First-principles data

compound	symmetry	system	theory	remark	result	experiment
face-centered cubic Pd	-	(311)-oriented surface, d_slab = 3.5 Å	HSE06	-	work function 4.9 eV	Pd (Fm-3m): work function 4.98 eV
Au13Ag3	Amm2, orthorhombic	neutral Ag-on-Au antisite defect (site 7 of 7), 32-atom host supercell	r2SCAN	-	average outward displacement of the defect's nearest neighbors -0.006 angstrom; maximum host-atom displacement 0.008 angstrom	-
Ta2W3Mo2	C2/m	Ti substituting for Ta, 1 in 8	PBEsol	-	substitution energy 0.1 eV	-
Ta4Nb2C3	P31m, trigonal	neutral Nb interstitial, 27-atom simulation cell, with respect to the elemental phases	PBEsol	-	formation enthalpy 7.2 eV	-
Zr3Mn3Ge2Si	P-62m	-	MACE-MPA-0 (machine-learned potential)	-	softest optical mode frequency at q = 0 (negative if unstable) 108.5 cm⁻¹	-
HfAgZn	I4mm, tetragonal	(110)-oriented surface, d_slab = 10.8 Å	HSE06	-	work function 4.0 eV	-
AlN	R3m	neutral N vacancy (site 1 of 5), 70-atom cell, N-rich	HSE06	-	formation enthalpy 6.3 eV	-
Ta	Im-3m, cubic	Ni at a substitutional site, 1 of 32 replaced	HSE06	doubtful	electronic density of states near the Fermi level (within about 0.4 eV) 0.974 states/eV per atom	-
Cd6SSe2Te3	C222, orthorhombic	neutral Cd vacancy defect (next to 2 Se and 2 Te), 24-atom host supercell	r2SCAN	-	average outward displacement of the defect's nearest neighbors -0.350 angstrom; maximum host-atom displacement 0.853 angstrom	-
Ta4MnNb5Ni2	C2/m, monoclinic	-	r2SCAN	-	formation enthalpy 0.1 eV atom⁻¹	-
CuHgInTe3	Cm, monoclinic	(010)-oriented surface, d_slab = 11.1 Å	r2SCAN	-	⟨dNN⟩ 2.639 angstrom; film thickness measured between the outermost atomic centers 9.574 angstrom; minimum distance between any two atoms 2.510 angstrom	-
Sr3CaIr2Au2In8	Cm	-	PET-OMat-S (machine-learned potential)	-	Hill-averaged shear modulus GH 22.16 GPa; Young's modulus (Voigt–Reuss–Hill average) 58.37 GPa; largest normal-mode wavenumber at the simulation cell's Brillouin-zone center 156.3 cm⁻¹; mixing enthalpy with respect to Amm2 Sr2IrAuIn4 and Amm2 Ca2IrAuIn4 0.125 meV per atom; VRH Poisson's ratio 0.317; longitudinal wave velocity of the polycrystalline aggregate 3.164 km/s	-
InAl3As3Sb	R3m	-	TPSSh	-	theoretical widest gap in the density of states around EF 1.156 eV; theoretical gap between the highest occupied and lowest unoccupied levels 1.156 eV	-
TiNb5Al2C4	P3m1	Sn substituting for Nb (site 2 of 5), 1 in 20	SevenNet-0 (machine-learned potential)	-	substitution energy 3.0 eV	-
Co3Ag2Cu2	R3m, rhombohedral	Ni atom occupying a Cu lattice site (site 2 of 2), x_Ni = 25%	r2SCAN	-	electronic density of states near the Fermi level (within about 0.4 eV) 0.649 states/eV per atom; spin polarisation of the electronic states near the Fermi level -59.05 %; total spin moment per cell 11.98 μB; maximum site-projected spin moment 2.053 μB	-
SrPd2InSi	P4/nmm	(100) surface, 6.5 Å film	r2SCAN	-	specific surface energy 0.9 J/m^2	-